DFT results

## orthorhombic Si2CN4 [Aea2], B on the C site (B_C)
r²SCAN with HSE06 band edges + a polaron self-interaction correction results
remark: this method missed its lab check on levels
zero phonon line (electron capture at charge 0): 3.49 eV
relaxation energy (electron capture at charge 0): 0.63 eV
mean phonon energy (electron capture at charge 0): 107 meV
lower bound on the Huang Rhys factor (electron capture at charge 0): 5.9
classical barrier to nonradiative capture (electron capture at charge 0): 3.21 eV
emission width at 300 K (electron capture at charge 0): 0.62 eV

## cubic BN [F-43m], Ni on the B site (Ni_B)
r²SCAN with HSE06 band edges results
remark: less sure for a partly filled d or f shell; a charge may not be stable; the host's gap may be too narrow; this method missed its lab check
transition level above valence band (+2/+1): 0.16 eV
transition level below conduction band (+2/+1): 5.63 eV

## H-covered Ge(001)-2×1, with its top layer of Si, band of the Si-H stretch of SiH2 bonded to two Ge (4 modes per cell) at the reacting site before the step H* + H* → H2(g) (with both atoms from the first of two neighbouring top atoms that aren't dimerised (SiH-H and SiH-H); each site atom also has an outer H), 2.6 nm² cell
PBEsol results
remark: not checked against measurements; rough, from few k-points
infrared intensity (per cell, summed over both in-plane directions): 410 km/mol

## BF* dissociation to B* and F* on the Ir(111) surface
r²SCAN+rVV10//rev-vdW-DF2 results
remark: the same calculation in rev-vdW-DF2 missed its lab check
activation barrier from the adsorbed reactant: 2.61 eV

## the gas-phase dissociation SiCl(OMe) → SiCl + OCH3
B2GP-PLYP-D3(BJ)//ωB97X-D3(BJ) results
remark: not checked against measurements
bond dissociation energy at 0 K: 4.80 eV

## non-crystalline In–Ga–Zn oxide with [In]:[Ga]:[Zn] = 3:1:1, O atom (bonded to 1 In, 1 Ga and 1 Zn; 1.50 Å from the defect) at interstitial H (charge -1; as a hydroxyl; nearest metals Zn at 2.5 Å, Ga at 2.5 Å, Zn at 2.5 Å, In at 2.6 Å and In at 2.8 Å)
HSE06 on r²SCAN geometries results
remark: such values missed their lab check; a learned potential made the glass; it may ionize in a larger cell; metals trap two of the electrons, and in HSE06 such forms are almost never as stable as charge +1; includes a lasting rearrangement of the glass
quadrupole coupling C_Q of ¹⁷O: 4.25 MHz

## gas-phase dissociative ionization e⁻ + BMeF2 → BMeF + F⁺ + 2 e⁻
PBE0-D3(BJ)//ωB97X-D3(BJ) results
remark: not checked against measurements
thermochemical threshold energy at 0 K: 24.64 eV

## (101) surface of α-cristobalite SiO2 with a single-silanol density of 4.9 nm⁻², O atom (in BCl3HHfO2; bonded to B and Hf; accepting an H bond from O) of the adsorbed product of the step B-O-H* + HfCl4 → B-O-HfCl3* + HCl (earlier: BCl3 binds at O-H and loses Cl as HCl, then H2O replaces the grafted group's Cl with OH, releasing HCl (twice)), at a coverage of 0.61/nm²
r²SCAN on r²SCAN+rVV10 geometries results
remark: the product may have lower forms
Bader charge of O (ground state): -1.44 e
Bader charge of O (with the core hole, counting its charge): -0.83 e
adsorbate's gain of Bader electrons with the core hole (which overstates the charge transfer): 0.14

## zinc-blende BP, W on the B site (W_B), q = -1
HSE06 results
remark: from a small supercell, whose images affect the defect strongly
on-site force constant of W (in any direction): 34.2 eV/Å²

## the gas-phase reaction ZrCl4(PH3) → ZrCl4 + PH3
a collision-limit estimate on CCSD(T)//PBE0-D3(BJ) results
remark: not checked against measurements; at the collision or kT/h limit
log10 of an upper bound on the high-pressure rate constant in s⁻¹ (300 °C): 13.1

## monolayer MoS2, with one top S in 16 missing, etch step CCl4(g) → CCl3 (near the surface, with no covalent bond to it) + Cl (on 3 Mo) (CCl4 breaking its C-Cl bond), cell area 1.40 nm²
r²SCAN+rVV10 results
remark: the path was followed in a higher electronic state
zero-point correction to the reaction energy (from the separated reactants to the product): -0.01 eV

## Mo(110) surface with a 1/2 ML (2×1) oxygen overlayer in threefold sites, Cl atom (bonded to Mo; Cl-Mo 2.26 Å) of intact adsorbed MoCl5, at a coverage of 0.89/nm²
r²SCAN ΔSCF on r²SCAN+rVV10 geometries results
remark: its lab check passed, but had no case like this; partly dissociated, with a bond stretched by over 18%; at best metastable, as a reacted form is lower; a charge-transfer final state, so the main line may lie higher
core-level Cl 2p3/2 binding energy (from the Fermi level, calibrated to one measured line): 197.98 eV